formula, space group, case, method, remark, result, expt.
Rb3SbTe3, "R3m, no. 160", -, DFT-PBEsol, -, directional harmonic mean hole mass ⟨1/mh*⟩⁻¹ 0.848 m₀; GH 6.91 GPa; VRH-averaged elastic modulus E 17.47 GPa; stiffness matrix element C11 19.13 GPa; stiffness matrix element C12 5.27 GPa, -
Ir3In intermetallic, "Pm-3m, no. 221", -, PET-MAD-S 1.6 (machine-learned potential), -, longitudinal wave speed cL in a polycrystal 4.274 km/s; S-wave velocity of the polycrystalline material 2.088 km/s; Debye temperature ΘD from the average sound velocity 280.3 K, -
ordered Sr0.5Ca0.5AuGa, "P-3m1, no. 164", +1.5% [1-100] uniaxial strain, SevenNet-0 (machine-learned potential), -, elastic strain energy 0.869 meV/atom; tension-positive uniaxial stress 0.769 GPa, -
zirconium bismuth selenide (ZrBiSe), "Immm, no. 71", with the lattice vectors of ZrSbSe, DFT (LDA), -, N(E) within ~0.2 eV of EF 0.180 states/eV per atom, -
tetragonal PbTiO3, "P4mm, no. 99", "under biaxial strain of +2% in the (110) plane, other dimensions fixed", evGW0@r²SCAN, -, calculated lowest direct bandgap 4.416 eV, -
CoNi2Pd, R-3m, -, PET-OMat-S (machine-learned potential), without LO-TO splitting, maximum zone-center phonon frequency (no LO-TO splitting) 286 1/cm, -
ordered Rb0.8Li0.2I, "R-3m, no. 166", -, DFT-r2SCAN, -, conduction-band effective mass 0.34 m₀, -
ordered NiTe0.25S0.75, "Pm, no. 6", -, r²SCAN+rVV10, -, avg. 1NN shell distance (Ni site) 2.333 Å, -
GeSeSO8, Cm, -, r²SCAN+D3(BJ), -, highest phonon frequency at q = 0 for the cell used in the calculation 1377 1/cm; mixing enthalpy with respect to C2/m GeS2O8 and C2/m GeSe2O8 2.523 meV/atom, -
PtCuGa4 intermetallic, "P4/mmm, no. 123", -, WC, -, N(E) within ~0.2 eV of EF 0.316 states/eV per atom, -
scandium silver selenide (ScAgSe2), "R3m, no. 160", -, DFT-r2SCAN, -, minimum optical phonon frequency ω_min at the Γ point (imaginary modes negative) 46.24 1/cm; ⟨ε∞⟩ 8.417; isotropically averaged refractive index n(λ → ∞) 2.901, -
Hf2GeN, "P6_3/mmc, no. 194", +2.4% biaxial strain parallel to (0001), r²SCAN-L, -, calculated electronic band gap 0.00 eV, -
Mg2NbPd3 intermetallic, "P4/mmm, no. 123", -1% biaxial strain parallel to (100), MACE-MPA-0 (machine-learned potential), -, elastic strain energy 1.941 meV/atom; average in-plane stress (tensile positive) -1.905 GPa, -
TiZn2Si, C2/m, -, DFT-r2SCAN, -, atomic volume 14.0 Å³ per atom, -
ordered Mg0.5Zn0.5Rh, "Fm-3m, no. 225", with the lattice vectors of MgRh2Si, DFT-PBEsol, -, EPC constant λ 0.231; average distance an electron travels between collisions at 300 K 13.86 nm, -
cubic spinel Zn2GeO4, Fd-3m, -, DFT-r2SCAN, -, ρ 6.148 g/cm³; mean nearest-neighbour distance 1.872 Å; a-axis length 8.329 Å; average distance from Zn to its 6 nearest neighbors 2.094 Å, Zn2GeO4 (R-3): density 4.823 g/cm³